First-principles data

reactant complex of the gas-phase ligand exchange SiH3N(CH3)2 + In(CH3)3 → SiH2(CH3)(N(CH3)2) + InH(CH3)2, singlet spin state
functional: ωB97X-D3(BJ)
entropy relative to the separated reactants at 298 K and 1 bar: -191.2 J/(mol K)
r_N–In (extra reactant–reactant bond): 2.42 Å
Mayer bond index of the additional N–In bond joining the two reactants: 0.19
Hirshfeld group charge Q of the atoms originating from the first reactant: 0.22 e

pre-reactive complex for gas-phase ligand exchange between AlH(CH$_3$)Cl and BH$_3$ to form AlH$_2$Cl and BH$_2$CH$_3$, singlet spin state
functional: ωB97X-D3(BJ)
entropy relative to the separated reactants at 298 K and 1 bar: -147.4 J/(mol K)
r_Al–B (extra reactant–reactant bond): 2.15 Å
Mayer bond index of the additional Al–B bond joining the two reactants: 0.39
r_H–B (extra reactant–reactant bond): 1.28 Å
Mayer bond index of the additional H–B bond joining the two reactants: 0.53
Hirshfeld group charge Q of the atoms originating from the first reactant: 0.18 e